ωB97M(2) with measured sublimation enthalpies and rev-vdW-DF2's formation energy of the solid run on reaction MoI4(g) + 12 SiHCl3(g) → MoSi2(s) + 6 SiCl4(g) + 4 SiCl3I(g) + 6 H2(g) (remark: the same calculation in ωB97M-V missed its lab check) finished: reaction enthalpy at 298 K = -3.42 eV
ωB97M(2) with measured sublimation enthalpies and rev-vdW-DF2's formation energy of the solid run on the reaction TiBr4(g) + 2 SiH3Cl(g) → TiSi2(s) + 4 HBr(g) + 2 HCl(g) (remark: the same calculation in ωB97M-V missed its lab check) finished: reaction enthalpy at 298 K = 3.81 eV